When Mg2Zn2Sn3GeO12 [R3] is calculated with MACE-MPA-0 (machine-learned potential), the stiffness matrix element C44 is 44.80 GPa, the highest Γ-point phonon frequency of the simulation cell is 619.2 cm^-1, the ΔE_mix vs. R3 MgZnSn2O6 and R3 MgZnGe2O6 is 15.76 meV/atom, the Poisson's ratio (Hill) is 0.321, the vL (polycrystal) is 6.313 km/s and the speed of sound (shear waves, polycrystal) is 3.239 km/s.

When Al4As2S3 [P-6m2] is calculated with PET-OMAD-S (machine-learned potential), the stiffness matrix element C44 is 1.39 GPa and the highest Γ-point phonon frequency of the simulation cell is 387.2 cm^-1.

We ran r2SCAN on GaBP2 [R3m] and found that its stiffness matrix element C44 is 79.71 GPa.

We ran PBEsol on In4GaP3Sb2 [R3m] and found that its stiffness matrix element C44 is 23.15 GPa, its Poisson's ratio (Hill) is 0.307, its Vickers hardness HV from an empirical formula is 3.655 GPa, its vL (polycrystal) is 4.101 km/s, its speed of sound (shear waves, polycrystal) is 2.165 km/s and its elastic Debye temperature θD is 237.8 K.

We ran MACE-MPA-0 (machine-learned potential) on GeSi13 [R3m] and found that its stiffness matrix element C44 is 42.12 GPa, its Poisson's ratio (Hill) is 0.261 and its Vickers hardness HV from an empirical formula is 7.288 GPa.

When TiMoC [P3m1] is calculated with PET-OMat-S (machine-learned potential), the stiffness matrix element C44 is 65.49 GPa, the Poisson's ratio (Hill) is 0.317, the vL (polycrystal) is 6.934 km/s, the speed of sound (shear waves, polycrystal) is 3.591 km/s and the elastic Debye temperature θD is 513.2 K.

When LuScSbBi [R3m] is calculated with PET-OMAD-S (machine-learned potential), the stiffness matrix element C44 is 45.12 GPa, the Poisson's ratio (Hill) is 0.323, the vL (polycrystal) is 3.173 km/s, the speed of sound (shear waves, polycrystal) is 1.623 km/s and the elastic Debye temperature θD is 180.6 K.

We ran r2SCAN on high-temperature tetragonal niobium oxyphosphate and found that its stiffness matrix element C44 is 41.85 GPa, its Poisson's ratio (Hill) is 0.267, its vL (polycrystal) is 6.935 km/s, its speed of sound (shear waves, polycrystal) is 3.911 km/s and its elastic Debye temperature θD is 563.6 K.

We ran SevenNet-0+D3(BJ) (machine-learned potential) on ScIn2Al2N5 [R3m] and found that its stiffness matrix element C44 is 43.61 GPa and its Poisson's ratio (Hill) is 0.336.

We ran PET-OMAD-S (machine-learned potential) on Ge4Te3Se [R3m] and found that its stiffness matrix element C44 is 40.14 GPa, its highest Γ-point phonon frequency of the simulation cell is 155.7 cm^-1, its ΔE_mix vs. R3m GeTe and R3m GeSe is 12.80 meV/atom, its Poisson's ratio (Hill) is 0.240, its vL (polycrystal) is 3.472 km/s and its speed of sound (shear waves, polycrystal) is 2.030 km/s.

We ran PET-OMat-S+D3(BJ) (machine-learned potential) on Ga4TeSe2S [P3m1] and found that its stiffness matrix element C44 is 10.12 GPa.

We ran rigid-ion Morse (force field) on scandium aluminate [R3c] and found that its stiffness matrix element C44 is 95.61 GPa, its Poisson's ratio (Hill) is 0.285, its vL (polycrystal) is 9.434 km/s, its speed of sound (shear waves, polycrystal) is 5.173 km/s and its elastic Debye temperature θD is 796.0 K. When ScAlO3 (perovskite, Pnma) is measured, the longitudinal speed of sound is 10.08 km/s (isotropic aggregate) and the transverse speed of sound is 5.72 km/s (isotropic aggregate).

We ran PET-OMat-S (machine-learned potential) on Li2Fe2PAs [P4mm] and found that its stiffness matrix element C44 is 29.87 GPa.

We ran PET-OMat-S (machine-learned potential) on W2MoN3 [P3m1] and found that its stiffness matrix element C44 is 48.66 GPa.

We ran rVV10 on GeS [R3m] and found that its stiffness matrix element C44 is 32.30 GPa, its Poisson's ratio (Hill) is 0.254, its vL (polycrystal) is 4.304 km/s, its speed of sound (shear waves, polycrystal) is 2.473 km/s and its elastic Debye temperature θD is 292.4 K.

When ZrTi4N5 [I4/m] is calculated with PET-OMat-S (machine-learned potential), the stiffness matrix element C44 is 124.1 GPa.